Calculated properties

With r2SCAN+SOC, we obtain for the MgAgBi (110) surface [No. 216] (7.0 Å thick film) (remark: doubtful) a DOS within ~0.2 eV of E$_F$ of 0.143 states/eV per atom.
With DFT-HSE06, we obtain for the neutral point defect V$_{\mathrm{As}}$ in ZrRhAs [No. 216] (24 atoms/cell) a computed widest DOS gap near the Fermi level E$_F$ of 0.567 eV and a computed energy gap between occupied and unoccupied states of 0.000 eV.
Calculations on TaRuO4 [I41md] with DFT-HSE06 yield a net magnetic moment μ of 0.2 μ_B/atom.
With r2SCAN+rVV10, we obtain for TaNbVWTe$_8$ [No. 8] a net magnetic moment μ of 0.2 μ_B/atom.
With MACE-MPA-0 (machine-learned potential), we obtain for the (110) surface of MnRhCoSi [F-43m] (4.1 Å film) a γ$_{surf}$ of 1.6 J/m^2.
With MACE-MPA-0 (machine-learned potential), we obtain for the neutral point defect V$_{\mathrm{B}}$ (site 3 of 3) in TiTaB$_3$ [No. 63] (50-atom supercell, referenced to the pure elements) a formation enthalpy of 2.7 eV.
With HSE06+D3(BJ), we obtain for Zr$_3$VSe$_8$ [No. 166] (remark: doubtful: the run may have ended in a false, metastable or unconverged electronic or spin state) a DOS within ~0.4 eV of E$_F$ of 0.271 states/eV per atom, a spin polarization near the Fermi level of 38.29 % and a maximum site-projected spin moment of 1.835 μ_B.
Calculations on the CrRh$_2$ (0001) surface [No. 194] (19.1 Å thick film) with DFT-r2SCAN yield a mean distance to the closest neighbouring atom of 2.503 Å, an extent of the slab's atomic coordinates along the surface normal of 16.70 Å and a minimum nearest-neighbour distance of 2.478 Å.